Within r²SCAN+rVV10, RbK2NaI4 (space group P2/m) is found to have a field gradient Vzz (Rb) of -1.12 ×10²¹ V/m², a field gradient's asymmetry (Rb) of 0.33, a quadrupole coupling size (Rb) of 3.62 MHz, a highest NQR line (Rb) of 1.84 MHz, a field gradient Vzz (Na) of 0.089 ×10²¹ V/m² and a field gradient's asymmetry (Na) of 0.22.
ZrTaAg (space group P4/nmm) was studied in r2SCAN, where its field gradient Vzz (Zr) equals 1.39 ×10²¹ V/m², its field gradient's asymmetry (Zr) equals 0.00, its quadrupole coupling size (Zr) equals 5.92 MHz, its highest NQR line (Zr) equals 1.78 MHz, its field gradient Vzz (Ta) equals 15.3 ×10²¹ V/m² and its field gradient's asymmetry (Ta) equals 0.00.
FeSnF6 (space group C2/m) was studied in r²SCAN+U, where its field gradient Vzz (Fe) equals 19.7 ×10²¹ V/m², its field gradient's asymmetry (Fe) equals 0.01, its field gradient Vzz (Sn) equals 3.76 ×10²¹ V/m² and its field gradient's asymmetry (Sn) equals 0.09.
NiCu7Zn4 (space group P-1) was studied in r2SCAN, where its field gradient Vzz (Ni) equals 1.54 ×10²¹ V/m², its field gradient's asymmetry (Ni) equals 0.65, its quadrupole coupling size (Ni) equals 6.03 MHz and its highest NQR line (Ni) equals 3.22 MHz.